DFT results

Calculations on a neutral P antisite on the Pd site in Cu<sub>5</sub>PdBaP<sub>2</sub> [P4/mmm, No. 123] (36-atom cell, from the pure elements) with TM (remark: doubtful: it includes the strain energy of another functional's geometry) yield a formation energy E<sub>f</sub> of -0.4 eV.
With PBEsol, we obtain for a neutral Zn monovacancy in Zn<sub>3</sub>Au<sub>6</sub>Sr<sub>2</sub> [R-3c, No. 167] (44-atom cell, from the pure elements) a formation energy E<sub>f</sub> of 1.1 eV.
With PBEsol, we obtain for a neutral Ti monovacancy in W<sub>6</sub>Ti [R-3m, No. 166] (28-atom cell, Ti-rich) a formation energy E<sub>f</sub> of 4.6 eV.
Calculations on a neutral Ca monovacancy in Al<sub>2</sub>CaSi<sub>2</sub> [P6<sub>3</sub>/mmc, No. 194] (30-atom cell, from the pure elements) with MS0 (remark: doubtful: it includes the strain energy of another functional's geometry) yield a formation energy E<sub>f</sub> of 3.0 eV.